Calculated properties

| Crystal | Symmetry | System | Theory | Result | observed |
|---|---|---|---|---|---|
| CaLa3O14Rh4 | #51 | - | r2SCAN meta-GGA | calculated density 6.49 g/cc; signed distance to the hull of all other phases (positive above) 22 meV atom⁻¹; E_coh 5.54 eV per atom; DOS(EF) 0.19 per eV per atom | - |
| Se4Sn2Zr | #12 | - | r2SCAN+rVV10 | calculated density 4.96 g/cc; signed distance to the hull of all other phases (positive above) 40 meV atom⁻¹; E_coh 4.30 eV per atom | - |
| CoKO6Pt2 | #162 | - | r2SCAN+U | calculated density 6.44 g/cc; signed distance to the hull of all other phases (positive above) -36 meV atom⁻¹ | - |
| OSc3Si | #221 | - | DFT (PBEsol) | calculated density 3.83 g/cc; signed distance to the hull of all other phases (positive above) 87 meV atom⁻¹; DOS(EF) 0.94 per eV per atom | - |
| Bi3Sr4Te | #229 | - | r2SCAN+rVV10 | calculated density 6.68 g/cc; signed distance to the hull of all other phases (positive above) 195 meV atom⁻¹; E_coh 3.32 eV per atom; DOS(EF) 0.68 per eV per atom | - |
| Na8InGa17(N3)8N18 | Pm | - | r2SCAN meta-GGA | calculated density 4.13 g/cc; signed distance to the hull of all other phases (positive above) 51 meV atom⁻¹; E_coh 4.17 eV per atom | - |
| Al12Li12Mg5 | #217 | - | r2SCAN meta-GGA | calculated density 1.71 g/cc; signed distance to the hull of all other phases (positive above) 74 meV atom⁻¹; E_coh 2.52 eV per atom; DOS(EF) 0.55 per eV per atom | - |
| BaBi2OF10 | P-1 | - | r2SCAN+rVV10 | calculated density 6.24 g/cc; signed distance to the hull of all other phases (positive above) 180 meV atom⁻¹; E_coh 3.80 eV per atom | - |
| Hf4TiSnC4 | P63mc | - | r2SCAN meta-GGA | calculated density 11.02 g/cc; signed distance to the hull of all other phases (positive above) 9 meV atom⁻¹; E_coh 7.37 eV per atom; DOS(EF) 0.34 per eV per atom | - |
| fluorite-type Ga2Pt | - | - | r2SCAN meta-GGA | calculated density 10.63 g/cc; signed distance to the hull of all other phases (positive above) -44 meV atom⁻¹; E_coh 4.40 eV per atom; DOS(EF) 0.36 per eV per atom | - |
| CSi7 | #215 | - | r2SCAN meta-GGA | calculated density 2.51 g/cc; signed distance to the hull of all other phases (positive above) 260 meV atom⁻¹; DOS(EF) 0.02 per eV per atom | - |
| PtAu3 | R-3m | - | r2SCAN meta-GGA | calculated density 19.33 g/cc; signed distance to the hull of all other phases (positive above) 10 meV atom⁻¹; E_coh 3.98 eV per atom; DOS(EF) 0.37 per eV per atom | - |
| Re6Ir | P63/m | no spin | r2SCAN meta-GGA | calculated density 21.31 g/cc; E_coh 7.60 eV per atom; DOS(EF) 0.71 per eV per atom | - |
| Pb4MgSe5 | C2/m | - | r2SCAN+rVV10 | calculated density 7.59 g/cc; signed distance to the hull of all other phases (positive above) 29 meV atom⁻¹; E_coh 3.56 eV per atom | - |
| Ca9Pd | #164 | - | r2SCAN meta-GGA | calculated density 1.93 g/cc; signed distance to the hull of all other phases (positive above) 42 meV atom⁻¹; E_coh 2.41 eV per atom; DOS(EF) 0.61 per eV per atom | - |
| H5HoNiSr | #11 | - | r2SCAN meta-GGA | calculated density 5.99 g/cc | - |
| GeS2Se12Si6 | #82 | - | r2SCAN meta-GGA | calculated density 2.24 g/cc; signed distance to the hull of all other phases (positive above) 35 meV atom⁻¹; E_coh 3.74 eV per atom | - |
| I4Na2Zn | #62 | - | r2SCAN+rVV10 | calculated density 4.06 g/cc; signed distance to the hull of all other phases (positive above) 8 meV atom⁻¹; E_coh 2.52 eV per atom | - |
| Na6MgAl4CrO12 | Pc | - | r2SCAN+U | calculated density 2.81 g/cc; signed distance to the hull of all other phases (positive above) 73 meV atom⁻¹ | - |
| LaNb3O8 | #38 | - | r2SCAN meta-GGA | calculated density 5.67 g/cc; signed distance to the hull of all other phases (positive above) 61 meV atom⁻¹; E_coh 6.88 eV per atom; DOS(EF) 0.11 per eV per atom | - |
| MgN2SrZn | #156 | - | r2SCAN meta-GGA | calculated density 4.93 g/cc; signed distance to the hull of all other phases (positive above) 22 meV atom⁻¹; E_coh 3.59 eV per atom | - |
| RuS2 | #61 | - | r2SCAN meta-GGA | calculated density 6.04 g/cc; signed distance to the hull of all other phases (positive above) 24 meV atom⁻¹; E_coh 4.75 eV per atom | RuS2 (C2 type, Pa-3): density = 6.14 g/cm³; RuS2 (Pa-3): cohesive energy = 4.88 eV per atom |
| BiGaSn2 | #122 | - | r2SCAN+rVV10 | calculated density 6.44 g/cc; signed distance to the hull of all other phases (positive above) 52 meV atom⁻¹; E_coh 3.08 eV per atom; DOS(EF) 0.09 per eV per atom | - |
| C2MgTc | #166 | - | revTPSS | calculated density 5.87 g/cc; DOS(EF) 0.44 per eV per atom | - |
| B4CoGd2Os | #11 | - | r2SCAN meta-GGA | calculated density 10.27 g/cc; signed distance to the hull of all other phases (positive above) 55 meV atom⁻¹; E_coh 6.20 eV per atom; DOS(EF) 0.29 per eV per atom | - |
| O7PbTi3 | #5 | - | r2SCAN meta-GGA | calculated density 5.95 g/cc; signed distance to the hull of all other phases (positive above) 63 meV atom⁻¹; E_coh 6.26 eV per atom | O7PbTi3 (monoclinic, P21/m): density = 5.79 g/cm³ |
| BrF5MoTl3 | #8 | - | r2SCAN+U | calculated density 6.66 g/cc; signed distance to the hull of all other phases (positive above) 42 meV atom⁻¹ | - |
| C2MoZr | #194 | - | r2SCAN meta-GGA | calculated density 7.64 g/cc; signed distance to the hull of all other phases (positive above) 55 meV atom⁻¹; E_coh 7.16 eV per atom; DOS(EF) 0.19 per eV per atom | - |
| Cs4Na2Y2(O2)F10 | Immm | - | r2SCAN+rVV10 | calculated density 4.36 g/cc; E_coh 4.73 eV per atom | - |
| GaH4NO4Si | #33 | - | r2SCAN meta-GGA | calculated density 2.81 g/cc; signed distance to the hull of all other phases (positive above) -11 meV atom⁻¹; E_coh 4.59 eV per atom | - |
| Ge3Si4Sr | #164 | - | r2SCAN meta-GGA | calculated density 3.86 g/cc; signed distance to the hull of all other phases (positive above) 42 meV atom⁻¹; E_coh 4.19 eV per atom; DOS(EF) 0.03 per eV per atom | - |
| B8Hf3SbTi2 | #187 | - | r2SCAN meta-GGA | calculated density 9.16 g/cc; E_coh 6.69 eV per atom; DOS(EF) 0.17 per eV per atom | - |